Computed values

compound; space group; system; functional; remark; result
trirutile MgTa2O6(0 0 1) slab; -; thickness t = 13.8 Å; DFT (PBE); -; ionisation energy 7.5 eV
cubic Laves phase TiCo2; -; -; TPSS; -; mean density of states in a window of roughly ±0.4 eV centred on EF 1.400 states/eV per atom
P2S3; No. 2; nanosheet, 2L; PBE0@PBE; -; ionisation energy 6.4 eV
AlAg3; Pm-3m; -; DFT (PBE); -; K0 97 GPa
InGaAsSb(11-20) slab; No. 160; thickness t = 6.4 Å; WC; -; ionisation energy 4.7 eV
Sb2S3; -; substitutional Ti impurity at the Sb site (3-fold site) in a sheet, sublattice concentration 1/12; DFT (PBEsol); -; "cell parameter a 3.779 Å; lattice constant b 13.79 Å; thickness between the outermost atoms 6.652 Å; avg. dopant–NN distance (3 neighbors) 2.299 Å; per-atom area change ΔA/A0 -0.556 %"
Sn2Ge3SiN8; No. 6; -; hybrid DFT (HSE06); -; calculated E_gap 2.5 eV
W2Mo2S5Se3; -; nanosheet; HSEsol; doubtful; ionisation energy 5.8 eV
B2 MgTl; Pm-3m; Sn substituting for Tl, 25% Sn; DFT (PBE); -; mean density of states in a window of roughly ±0.4 eV centred on EF 0.435 states/eV per atom
Ga2Al2P3As(0 1 0) slab; No. 8; thickness t = 9.8 Å; HSE06@PBE; -; ionisation energy 5.8 eV
Be2Zn6S6TeSe; Pm; -; MS2; doubtful: it includes the strain energy of another functional's geometry; formation energy referenced to the R3m phases of BeZn3S3Se and BeZn3S3Te 2.735 meV atom⁻¹
L10 NiPt(1 1 0) slab; -; thickness t = 17.1 Å; PET-OMat-S (machine-learned potential); -; E_surf 2.1 J/m^2
B2 CoAl(1 1 0) slab; -; thickness t = 8.0 Å; DFT (PBE); -; work function Φ 4.7 eV
CoNiB2; Pmn21; (100) surface, 7.4 Å film; DFT (PBEsol); -; mean density of states in a window of roughly ±0.2 eV centred on EF 0.615 states/eV per atom
Zn2GaAlIn2O8; No. 12; -; DFT (PBE); -; electron band mass 0.22 m_0
SrAgAs; P63/mmc; (11-20) surface, 8.9 Å film; DFT (r2SCAN); -; electron affinity (EA) 3.1 eV